Relaxed structures from a DFT study of the ligand transfer F* + TiCl4 → Cl* + TiFCl3, which hands Cl to a top Hf atom (originally bonded to 6 F; already with 2 Cl in place of as many F) on HfF4(100)

They can include metastable forms and reference structures, such as a clean host or a free molecule. Learned potentials proposed many of the starting structures, and made any amorphous part.

A slab (Cl6F126Hf32Ti), relaxed in r2SCAN+rVV10 with the first 54 atoms held:
165
Lattice="12.5099 0 0 -3.1301 12.1119 0 0 0 30" pbc="T T F"
F 6.862 3.337 6
F -0.847 4.198 6.009
F -0.958 9.393 6
F 3.844 10.254 6.009
F 12.185 1.041 6.611
F 3.534 3.062 6.595
F 4.365 7.097 6.611
F 8.224 9.118 6.595
F 9.27 5.714 6.898
F 1.45 11.769 6.898
F 7.005 0.626 7.086
F -0.815 6.682 7.086
F 9.272 3.13 7.294
F 1.452 9.186 7.294
Hf 7.364 2.529 7.61
Hf 10.753 4.718 7.566
Hf -0.456 8.585 7.61
Hf 2.933 10.774 7.566
F 1.586 2.205 8.095
F 6.276 8.261 8.095
F 4.196 5.037 8.199
F 8.885 11.093 8.199
F 5.468 2.561 8.308
F 10.158 8.617 8.308
F 11.482 2.902 8.389
F 3.661 8.958 8.389
Hf -0.117 1.059 8.47
Hf 3.429 3.119 8.461
Hf 4.573 7.115 8.47
Hf 8.118 9.175 8.461
F 7.421 4.031 8.985
F -0.319 5.206 9.028
F -0.399 10.087 8.985
F 4.371 11.262 9.028
F 1.973 4.347 9.243
F 6.662 10.404 9.243
F 10.512 0.708 9.254
F 3.602 1.217 9.28
F 8.157 1.512 9.276
F 6.129 6.044 9.302
F 2.691 6.764 9.254
F 8.292 7.274 9.28
F 0.337 7.568 9.277
F -1.691 12.1 9.302
F 9.638 5.04 9.384
F 1.818 11.096 9.384
F 0.243 1.979 10.409
F 4.248 3.604 10.396
Hf 7.881 5.522 10.368
Hf 1.084 5.927 10.354
F 4.932 8.034 10.409
F 8.938 9.661 10.396
Hf 0.06 11.578 10.368
Hf 5.774 11.983 10.354
F 7.15 0.298 11.403
F 6.291 4.594 11.42
F 2.779 5.398 11.41
F -0.667 6.389 11.416
F 0.873 9.946 11.417
F -1.526 10.648 11.417
F 7.465 11.453 11.416
F 4.648 0.375 11.534
F 2.283 0.92 11.52
F 9.446 1.516 11.503
F 8.67 3.923 11.46
F 0.605 4.208 11.454
F 9.348 6.45 11.515
F 6.975 6.973 11.518
F 1.615 7.56 11.529
F 5.299 10.256 11.455
F -0.009 0.394 12.339
Hf 0.912 2.268 12.336
Hf 4.384 4.425 12.307
F 4.696 6.44 12.338
Hf 5.606 8.327 12.336
Hf 9.074 10.483 12.309
F 2.779 3.083 12.358
F 7.477 9.129 12.353
F 5.161 2.572 12.732
F 11.42 2.583 12.702
F 3.609 8.617 12.736
F 9.856 8.629 12.763
F 7.547 2.081 13.031
Hf 5.971 0.717 13.116
Hf 9.425 2.872 13.113
F 10.324 4.762 13.09
Hf 10.654 6.77 13.124
F -0.265 8.146 13.147
Hf 1.609 8.937 13.114
F 2.563 10.802 13.073
F 0.287 10.376 13.836
F 0.902 3.598 13.938
F 5.684 4.759 13.943
F -0.182 5.772 13.887
F 5.6 9.671 13.938
F -2.153 10.845 13.922
F 4.491 11.857 13.941
F 9.711 0.995 14.005
F 1.616 1.196 14.034
F 8.07 4.163 14.043
F 3.177 4.914 13.961
F 8.697 6.567 14.014
F 1.938 7.044 14.022
F 6.287 7.265 14.032
F 7.848 10.943 13.96
F 4.092 0.568 14.077
F 6.173 1.497 15.027
F 10.186 3.204 15.027
Hf 1.433 5.276 15.058
Hf 7.134 5.675 15.101
F -1.711 7.414 15.063
F 2.262 9.25 15.081
Hf 6.127 11.335 15.077
Hf -0.65 11.721 15.08
F -0.955 9.736 15.843
F 2.349 3.681 16.019
F -0.146 4.448 16.137
F 0.509 6.884 16.131
F 6.958 9.725 16.114
F 4.483 10.463 16.12
F 10.725 0.081 16.25
F 8.349 0.72 16.231
F 6.706 3.935 16.232
F 8.858 5.214 16.226
F 5.352 6.07 16.199
F 1.021 11.197 16.262
F -2.316 11.899 16.3
F 2.828 1.172 16.383
F 7.445 7.269 16.399
F 2.756 6.063 16.469
Hf 10.465 4.094 16.943
Hf 6.889 2.001 16.987
Hf -0.93 8.068 17.002
F 9.562 8.336 16.997
Hf 2.643 10.143 17.002
F 11.548 2.305 17.07
F 4.875 2.387 17.071
F 8.787 2.901 17.232
F 10.876 6.104 17.218
F 3.782 8.314 17.164
F 6.163 0.053 17.298
F 0.98 8.913 17.41
Hf 2.912 2.696 17.839
Hf 7.659 8.742 17.839
F 8.583 10.562 17.83
Hf 12 0.461 17.852
Hf 4.156 6.453 17.884
F 4.149 4.473 18.125
F 1.173 1.526 18.235
F -1.354 9.736 18.292
F 1.688 4.009 18.514
F 6.167 9.646 18.584
F 10.563 4.062 18.816
F 10.498 0.773 18.939
F 6.851 2.158 18.852
F 2.829 10.099 18.864
Cl 6.363 6.736 19.014
F 3.581 1.898 19.409
F 8.862 8.636 19.427
Cl -0.799 7.362 19.495
Cl 2.869 6.857 19.754
Ti -1.675 9.485 20.222
Cl -2.742 11.598 20.187
Cl 0.241 10.268 20.845
Cl 10.073 8.735 22.12

A slab (Cl6F126Hf32Ti), relaxed in r2SCAN+rVV10 with the first 54 atoms held:
165
Lattice="12.5099 0 0 -3.1301 12.1119 0 0 0 30" pbc="T T F"
F 6.862 3.337 6
F -0.847 4.198 6.009
F -0.958 9.393 6
F 3.844 10.254 6.009
F 12.185 1.041 6.611
F 3.534 3.062 6.595
F 4.365 7.097 6.611
F 8.224 9.118 6.595
F 9.27 5.714 6.898
F 1.45 11.769 6.898
F 7.005 0.626 7.086
F -0.815 6.682 7.086
F 9.272 3.13 7.294
F 1.452 9.186 7.294
Hf 7.364 2.529 7.61
Hf 10.753 4.718 7.566
Hf -0.456 8.585 7.61
Hf 2.933 10.774 7.566
F 1.586 2.205 8.095
F 6.276 8.261 8.095
F 4.196 5.037 8.199
F 8.885 11.093 8.199
F 5.468 2.561 8.308
F 10.158 8.617 8.308
F 11.482 2.902 8.389
F 3.661 8.958 8.389
Hf -0.117 1.059 8.47
Hf 3.429 3.119 8.461
Hf 4.573 7.115 8.47
Hf 8.118 9.175 8.461
F 7.421 4.031 8.985
F -0.319 5.206 9.028
F -0.399 10.087 8.985
F 4.371 11.262 9.028
F 1.973 4.347 9.243
F 6.662 10.404 9.243
F 10.512 0.708 9.254
F 3.602 1.217 9.28
F 8.157 1.512 9.276
F 6.129 6.044 9.302
F 2.691 6.764 9.254
F 8.292 7.274 9.28
F 0.337 7.568 9.277
F -1.691 12.1 9.302
F 9.638 5.04 9.384
F 1.818 11.096 9.384
F 0.243 1.979 10.409
F 4.248 3.604 10.396
Hf 7.881 5.522 10.368
Hf 1.084 5.927 10.354
F 4.932 8.034 10.409
F 8.938 9.661 10.396
Hf 0.06 11.578 10.368
Hf 5.774 11.983 10.354
F 7.159 0.315 11.425
F 6.289 4.596 11.417
F 2.788 5.403 11.415
F -0.685 6.351 11.389
F 0.831 9.962 11.436
F -1.538 10.655 11.415
F 7.47 11.464 11.409
F 4.662 0.424 11.489
F 2.284 0.917 11.512
F 9.418 1.527 11.514
F 8.677 3.927 11.479
F 0.608 4.205 11.455
F 9.336 6.424 11.543
F 6.973 6.977 11.519
F 1.628 7.559 11.51
F 5.298 10.264 11.457
Hf 0.911 2.265 12.334
F 2.779 3.082 12.342
Hf 4.391 4.434 12.32
Hf 5.607 8.33 12.337
F 7.469 9.142 12.349
Hf 9.074 10.48 12.307
F -0.002 0.389 12.355
F 4.695 6.455 12.364
F 11.405 2.573 12.732
F 3.612 8.628 12.7
F 9.846 8.617 12.744
F 5.156 2.584 12.77
F -0.267 8.131 13.028
F 2.515 10.807 12.978
Hf 5.946 0.709 13.098
F 7.534 2.079 13.121
Hf 9.407 2.882 13.146
Hf 10.671 6.765 13.109
Hf 1.617 8.924 13.103
F 10.343 4.753 13.165
F 0.893 3.578 13.933
F 5.697 4.825 13.946
F -0.146 5.781 13.867
F 5.584 9.689 13.941
F -2.133 10.794 13.924
F 4.057 0.486 14.006
F 9.687 0.948 13.955
F 1.654 1.191 14.002
F 8.075 4.252 14.013
F 3.159 4.877 13.967
F 1.913 7.067 14.049
F 0.267 10.229 13.99
F 7.858 10.96 13.952
F 4.392 11.823 14.008
F 8.757 6.632 14.1
F 6.339 7.313 14.05
F 6.068 1.501 15.048
F -1.594 7.462 15.017
F 2.399 9.326 14.986
F 10.058 3.113 15.121
Hf 1.429 5.242 15.07
Hf 6.118 11.347 15.061
Hf -0.674 11.705 15.089
Hf 7.163 5.751 15.159
F 0.695 0.008 16.12
F 8.297 0.826 16.134
F 2.216 3.57 16.057
F 6.715 3.914 16.133
F -0.247 4.373 16.092
F 7.079 9.786 16.057
F 5.383 6.096 16.198
F 0.554 6.742 16.222
F -1.056 9.925 16.159
F 4.594 10.485 16.242
F 1.102 11.229 16.203
F 10.652 0.114 16.288
F 8.882 5.192 16.27
F 2.846 5.991 16.34
F 2.87 1.132 16.375
F 7.467 7.271 16.594
Hf 6.802 2.027 16.916
F 9.603 8.343 16.875
F 4.812 2.467 17.037
Hf 10.437 4.055 17.039
Hf -0.871 8.013 16.971
F 3.552 8.24 16.993
Hf 2.674 10.119 16.956
F 0.988 8.93 17.245
F 6.199 0.096 17.333
F 11.463 2.226 17.291
F 8.656 2.887 17.392
F 10.924 6.077 17.351
Hf 2.749 2.616 17.822
Hf 7.922 8.977 17.834
Hf 11.973 0.279 17.879
Hf 4.185 6.436 17.902
F 3.63 4.459 18.03
F 9.538 10.476 18.034
F 1.353 1.056 18.337
F 7.291 10.884 18.365
F 1.27 3.58 18.519
F -1.021 8.257 18.818
Cl 5.658 8.43 18.76
F 2.766 10.107 18.827
F 6.554 2.219 18.896
F 10.434 4.057 18.906
Cl 6.033 5.248 19.098
F 3.891 2.248 19.408
F 8.577 8.212 19.411
F 11.523 0.793 19.621
Cl 2.633 6.842 19.577
Ti 5.613 2.822 20.619
Cl 5.469 0.827 21.468
Cl 7.516 3.438 21.469
Cl 4.2 4.011 21.772

A slab (Cl6F126Hf32Ti), relaxed in r2SCAN+rVV10 with the first 54 atoms held:
165
Lattice="12.5099 0 0 -3.1301 12.1119 0 0 0 30" pbc="T T F"
F 6.862 3.337 6
F -0.847 4.198 6.009
F -0.958 9.393 6
F 3.844 10.254 6.009
F 12.185 1.041 6.611
F 3.534 3.062 6.595
F 4.365 7.097 6.611
F 8.224 9.118 6.595
F 9.27 5.714 6.898
F 1.45 11.769 6.898
F 7.005 0.626 7.086
F -0.815 6.682 7.086
F 9.272 3.13 7.294
F 1.452 9.186 7.294
Hf 7.364 2.529 7.61
Hf 10.753 4.718 7.566
Hf -0.456 8.585 7.61
Hf 2.933 10.774 7.566
F 1.586 2.205 8.095
F 6.276 8.261 8.095
F 4.196 5.037 8.199
F 8.885 11.093 8.199
F 5.468 2.561 8.308
F 10.158 8.617 8.308
F 11.482 2.902 8.389
F 3.661 8.958 8.389
Hf -0.117 1.059 8.47
Hf 3.429 3.119 8.461
Hf 4.573 7.115 8.47
Hf 8.118 9.175 8.461
F 7.421 4.031 8.985
F -0.319 5.206 9.028
F -0.399 10.087 8.985
F 4.371 11.262 9.028
F 1.973 4.347 9.243
F 6.662 10.404 9.243
F 10.512 0.708 9.254
F 3.602 1.217 9.28
F 8.157 1.512 9.276
F 6.129 6.044 9.302
F 2.691 6.764 9.254
F 8.292 7.274 9.28
F 0.337 7.568 9.277
F -1.691 12.1 9.302
F 9.638 5.04 9.384
F 1.818 11.096 9.384
F 0.243 1.979 10.409
F 4.248 3.604 10.396
Hf 7.881 5.522 10.368
Hf 1.084 5.927 10.354
F 4.932 8.034 10.409
F 8.938 9.661 10.396
Hf 0.06 11.578 10.368
Hf 5.774 11.983 10.354
F 7.155 0.306 11.409
F 6.278 4.604 11.418
F 2.774 5.401 11.428
F -0.659 6.37 11.424
F -1.528 10.651 11.404
F 7.467 11.456 11.414
F 4.667 0.383 11.51
F 2.289 0.921 11.518
F 9.438 1.514 11.52
F 8.646 3.916 11.466
F 0.609 4.205 11.462
F 9.35 6.457 11.501
F 6.975 6.978 11.514
F 1.621 7.572 11.508
F 0.855 9.963 11.452
F 5.3 10.258 11.452
F 0 0.392 12.335
Hf 0.911 2.267 12.334
Hf 4.382 4.425 12.315
Hf 5.611 8.329 12.334
Hf 9.08 10.485 12.305
F 2.777 3.083 12.36
F 4.688 6.443 12.357
F 7.482 9.138 12.357
F 5.166 2.572 12.739
F 11.424 2.58 12.716
F 3.612 8.621 12.718
F 9.862 8.628 12.733
Hf 5.972 0.71 13.114
F 7.548 2.075 13.082
Hf 9.425 2.876 13.13
F 10.315 4.758 13.051
Hf 10.637 6.771 13.12
F -0.258 8.11 13.13
Hf 1.617 8.92 13.115
F 2.541 10.803 13.081
F 5.683 4.767 13.938
F 5.61 9.675 13.929
F -2.108 10.821 13.901
F 4.495 11.853 13.937
F 4.045 0.541 13.988
F 9.742 1.005 14.029
F 1.614 1.212 14.023
F 0.895 3.596 13.959
F 3.171 4.858 14.01
F -0.248 5.752 13.95
F 8.7 6.56 14.001
F 1.913 6.995 13.989
F 6.314 7.278 14.02
F 0.289 10.269 13.955
F 7.88 10.97 13.961
F 8.065 4.172 14.051
F 10.181 3.246 15.04
F -1.762 7.491 15.045
F 2.352 9.209 15.041
F 6.103 1.455 15.051
Hf 1.405 5.268 15.06
Hf 7.129 5.69 15.109
Hf 6.151 11.328 15.077
Hf -0.637 11.735 15.072
F 2.245 3.663 16.148
F 5.355 6.136 16.137
F 0.49 6.84 16.122
F 7.03 9.764 16.083
F -1.004 9.936 16.102
F 4.532 10.477 16.12
F 8.35 0.765 16.182
F 6.662 3.925 16.219
F -0.164 4.419 16.214
F 8.845 5.221 16.233
F 1.138 11.252 16.16
F -2.406 12.007 16.153
F 10.659 0.06 16.375
F 2.863 1.153 16.368
F 2.752 6.042 16.429
F 7.523 7.274 16.407
Hf 6.907 1.994 16.983
Hf 10.432 4.131 16.988
Hf -0.917 8.074 16.979
Hf 2.675 10.147 16.964
F 3.765 8.313 17.103
F 9.608 8.604 17.097
F 4.885 2.317 17.178
F 11.309 2.26 17.165
F 6.234 0.042 17.34
F 8.746 2.936 17.257
F 10.849 6.153 17.29
F 0.999 8.948 17.263
Hf 12.086 0.469 17.816
Hf 2.954 2.716 17.825
Hf 4.166 6.486 17.857
Hf 7.638 8.723 17.894
F 1.078 1.836 17.952
F 4.166 4.475 17.962
F 8.346 10.645 18.157
F 5.935 9.408 18.433
F -0.884 8.117 18.849
F 2.749 10.074 18.834
F 6.878 2.127 18.857
F 10.504 4.11 18.859
F 2.028 3.858 19.023
Cl 6.316 6.512 18.966
Cl -1.504 11.278 18.973
F 3.405 1.394 19.239
F 11.368 0.85 19.507
F 8.512 8.33 19.514
Cl 2.798 6.838 19.67
Ti 2.743 0.154 20.848
Cl 1.727 12.097 21.303
Cl 1.83 1.918 21.707
Cl -1.17 10.71 22.148

A slab (Cl3F125Hf32), relaxed in r2SCAN+rVV10 with the first 54 atoms held:
160
Lattice="12.5099 0 0 -3.1301 12.1119 0 0 0 30" pbc="T T F"
F 6.862 3.337 6
F -0.847 4.198 6.009
F -0.958 9.393 6
F 3.844 10.254 6.009
F 12.185 1.041 6.611
F 3.534 3.062 6.595
F 4.365 7.097 6.611
F 8.224 9.118 6.595
F 9.27 5.714 6.898
F 1.45 11.769 6.898
F 7.005 0.626 7.086
F -0.815 6.682 7.086
F 9.272 3.13 7.294
F 1.452 9.186 7.294
Hf 7.364 2.529 7.61
Hf 10.753 4.718 7.566
Hf -0.456 8.585 7.61
Hf 2.933 10.774 7.566
F 1.586 2.205 8.095
F 6.276 8.261 8.095
F 4.196 5.037 8.199
F 8.885 11.093 8.199
F 5.468 2.561 8.308
F 10.158 8.617 8.308
F 11.482 2.902 8.389
F 3.661 8.958 8.389
Hf -0.117 1.059 8.47
Hf 3.429 3.119 8.461
Hf 4.573 7.115 8.47
Hf 8.118 9.175 8.461
F 7.421 4.031 8.985
F -0.319 5.206 9.028
F -0.399 10.087 8.985
F 4.371 11.262 9.028
F 1.973 4.347 9.243
F 6.662 10.404 9.243
F 10.512 0.708 9.254
F 3.602 1.217 9.28
F 8.157 1.512 9.276
F 6.129 6.044 9.302
F 2.691 6.764 9.254
F 8.292 7.274 9.28
F 0.337 7.568 9.277
F -1.691 12.1 9.302
F 9.638 5.04 9.384
F 1.818 11.096 9.384
F 0.243 1.979 10.409
F 4.248 3.604 10.396
Hf 7.881 5.522 10.368
Hf 1.084 5.927 10.354
F 4.932 8.034 10.409
F 8.938 9.661 10.396
Hf 0.06 11.578 10.368
Hf 5.774 11.983 10.354
F 7.167 0.306 11.439
F 6.282 4.595 11.417
F 2.777 5.4 11.433
F -0.676 6.356 11.401
F 0.844 9.95 11.42
F -1.529 10.654 11.425
F 7.477 11.464 11.395
F 4.663 0.41 11.496
F 2.283 0.917 11.516
F 9.423 1.529 11.511
F 8.668 3.929 11.471
F 0.603 4.203 11.461
F 9.337 6.439 11.535
F 6.968 6.968 11.521
F 1.633 7.559 11.501
F 5.306 10.26 11.45
Hf 0.906 2.267 12.334
F 2.772 3.083 12.341
Hf 4.39 4.432 12.326
Hf 5.61 8.326 12.334
F 7.477 9.13 12.338
Hf 9.073 10.48 12.299
F 0.001 0.39 12.351
F 4.685 6.453 12.371
F 11.407 2.573 12.739
F 3.612 8.628 12.691
F 9.865 8.628 12.748
F 5.148 2.582 12.761
F 2.519 10.808 13.003
Hf 5.951 0.719 13.115
F 7.528 2.095 13.103
Hf 9.401 2.893 13.142
F 10.34 4.758 13.127
Hf 10.66 6.765 13.119
F -0.251 8.106 13.063
Hf 1.621 8.915 13.086
F 5.694 4.819 13.948
F -0.168 5.764 13.902
F 5.579 9.698 13.917
F 0.242 10.25 13.91
F -2.166 10.816 13.949
F 7.839 10.963 13.907
F 4.056 0.5 13.994
F 9.667 0.968 13.957
F 1.651 1.192 14.016
F 0.899 3.57 13.957
F 8.074 4.262 14.021
F 3.168 4.816 14.02
F 1.934 7.019 14.031
F 6.327 7.319 14.048
F 4.391 11.844 14.036
F 8.742 6.637 14.088
F 6.07 1.526 15.049
F -1.615 7.452 15.031
F 2.349 9.283 14.973
Hf 6.125 11.342 15.048
F 10.074 3.158 15.097
Hf 1.426 5.234 15.081
Hf -0.647 11.693 15.053
Hf 7.137 5.758 15.178
F 7.094 9.786 16.016
F -0.267 4.388 16.126
F -1.061 9.909 16.108
F 1.08 11.169 16.149
F 0.822 0.039 16.221
F 10.767 0.101 16.153
F 8.39 0.785 16.209
F 2.067 3.57 16.217
F 6.739 3.927 16.159
F 5.344 6.118 16.179
F 0.573 6.755 16.223
F 4.608 10.446 16.208
F 3.018 1.127 16.344
F 8.879 5.258 16.267
F 2.857 5.895 16.404
F 7.445 7.3 16.597
F 3.534 8.217 16.946
F 9.592 8.371 16.893
Hf 2.685 10.108 16.932
Hf 6.907 2.012 16.964
Hf 10.413 4.114 17.026
Hf -0.872 8.035 16.971
F 6.166 0.066 17.179
F 4.878 2.577 17.152
F 11.299 2.224 17.286
F 0.983 8.939 17.265
F 8.721 2.949 17.358
F 10.924 6.126 17.363
Hf 11.963 0.334 17.815
Hf 2.976 2.529 17.806
Hf 7.9 9.021 17.823
Hf 4.166 6.451 17.939
F 9.514 10.527 18.016
F 1.154 1.643 18.137
F 3.263 4.418 18.345
F 7.258 10.977 18.27
Cl 5.622 8.51 18.719
F 6.817 1.966 18.831
F -1.04 8.31 18.813
F 2.798 10.128 18.797
F 10.553 4.112 18.894
Cl 5.936 5.274 18.993
F 3.508 1.714 19.407
F 8.536 8.292 19.423
F 11.712 0.709 19.63
Cl 2.63 6.991 19.6

A slab (Cl6F126Hf32Ti), relaxed in r2SCAN+rVV10 with the first 54 atoms held:
165
Lattice="12.5099 0 0 -3.1301 12.1119 0 0 0 32.5" pbc="T T F"
F 6.862 3.337 6
F -0.847 4.198 6.009
F -0.958 9.393 6
F 3.844 10.254 6.009
F 12.185 1.041 6.611
F 3.534 3.062 6.595
F 4.365 7.097 6.611
F 8.224 9.118 6.595
F 9.27 5.714 6.898
F 1.45 11.769 6.898
F 7.005 0.626 7.086
F -0.815 6.682 7.086
F 9.272 3.13 7.294
F 1.452 9.186 7.294
Hf 7.364 2.529 7.61
Hf 10.753 4.718 7.566
Hf -0.456 8.585 7.61
Hf 2.933 10.774 7.566
F 1.586 2.205 8.095
F 6.276 8.261 8.095
F 4.196 5.037 8.199
F 8.885 11.093 8.199
F 5.468 2.561 8.308
F 10.158 8.617 8.308
F 11.482 2.902 8.389
F 3.661 8.958 8.389
Hf -0.117 1.059 8.47
Hf 3.429 3.119 8.461
Hf 4.573 7.115 8.47
Hf 8.118 9.175 8.461
F 7.421 4.031 8.985
F -0.319 5.206 9.028
F -0.399 10.087 8.985
F 4.371 11.262 9.028
F 1.973 4.347 9.243
F 6.662 10.404 9.243
F 10.512 0.708 9.254
F 3.602 1.217 9.28
F 8.157 1.512 9.276
F 6.129 6.044 9.302
F 2.691 6.764 9.254
F 8.292 7.274 9.28
F 0.337 7.568 9.277
F -1.691 12.1 9.302
F 9.638 5.04 9.384
F 1.818 11.096 9.384
F 0.243 1.979 10.409
F 4.248 3.604 10.396
Hf 7.881 5.522 10.368
Hf 1.084 5.927 10.354
F 4.932 8.034 10.41
F 8.938 9.661 10.396
Hf 0.06 11.578 10.368
Hf 5.774 11.983 10.354
F 7.15 0.298 11.403
F 6.291 4.594 11.42
F 2.779 5.398 11.41
F -0.667 6.389 11.416
F 0.873 9.946 11.417
F -1.526 10.648 11.417
F 7.465 11.453 11.416
F 4.648 0.376 11.534
F 2.283 0.92 11.52
F 9.446 1.516 11.503
F 8.67 3.923 11.46
F 0.605 4.208 11.454
F 9.348 6.45 11.515
F 6.975 6.973 11.518
F 1.615 7.56 11.529
F 5.299 10.256 11.455
F -0.009 0.394 12.339
Hf 0.912 2.268 12.336
Hf 4.384 4.425 12.307
F 4.696 6.44 12.338
Hf 5.606 8.327 12.336
Hf 9.074 10.483 12.309
F 2.779 3.083 12.358
F 7.477 9.129 12.353
F 5.161 2.572 12.732
F 11.42 2.583 12.702
F 3.609 8.617 12.736
F 9.856 8.629 12.763
F 7.547 2.081 13.031
Hf 5.971 0.717 13.116
Hf 9.425 2.872 13.113
F 10.324 4.762 13.09
Hf 10.654 6.77 13.124
F -0.265 8.146 13.147
Hf 1.609 8.937 13.114
F 2.563 10.802 13.073
F 0.287 10.376 13.836
F 0.902 3.598 13.938
F 5.684 4.759 13.943
F -0.182 5.772 13.887
F 5.6 9.671 13.938
F -2.153 10.845 13.922
F 4.491 11.857 13.941
F 9.711 0.995 14.005
F 1.616 1.196 14.034
F 8.07 4.163 14.043
F 3.177 4.914 13.961
F 8.697 6.567 14.014
F 1.938 7.044 14.022
F 6.287 7.265 14.032
F 7.848 10.943 13.96
F 4.092 0.568 14.077
F 6.173 1.497 15.027
F 10.186 3.204 15.027
Hf 1.433 5.276 15.058
Hf 7.134 5.675 15.101
F -1.711 7.414 15.063
F 2.262 9.25 15.081
Hf 6.127 11.335 15.077
Hf -0.65 11.721 15.08
F -0.955 9.736 15.843
F 2.349 3.681 16.019
F -0.146 4.448 16.137
F 0.509 6.884 16.131
F 6.958 9.725 16.114
F 4.483 10.463 16.12
F 10.725 0.081 16.25
F 8.349 0.72 16.231
F 6.706 3.935 16.232
F 8.858 5.214 16.225
F 5.352 6.07 16.199
F 1.021 11.197 16.262
F -2.316 11.899 16.3
F 2.828 1.172 16.383
F 7.445 7.269 16.399
F 2.756 6.063 16.468
Hf 10.465 4.094 16.943
Hf 6.889 2.001 16.987
Hf -0.93 8.068 17.002
F 9.562 8.336 16.997
Hf 2.643 10.143 17.001
F 11.548 2.305 17.069
F 4.875 2.387 17.071
F 8.787 2.901 17.232
F 10.876 6.104 17.218
F 3.782 8.314 17.164
F 6.163 0.053 17.298
F 0.98 8.913 17.41
Hf 2.912 2.696 17.838
Hf 7.659 8.742 17.839
F 8.583 10.562 17.83
Hf 12 0.461 17.852
Hf 4.156 6.453 17.884
F 4.149 4.473 18.125
F 1.173 1.526 18.235
F -1.354 9.736 18.292
F 1.688 4.009 18.514
F 6.167 9.646 18.584
F 10.563 4.061 18.816
F 10.498 0.773 18.939
F 6.851 2.158 18.852
F 2.829 10.099 18.864
Cl 6.363 6.736 19.014
F 3.581 1.897 19.409
F 8.862 8.636 19.427
Cl -0.799 7.362 19.495
Cl 2.869 6.857 19.754
Ti -1.675 9.485 20.222
Cl -2.742 11.598 20.187
Cl 0.241 10.268 20.845
Cl 10.073 8.735 22.12
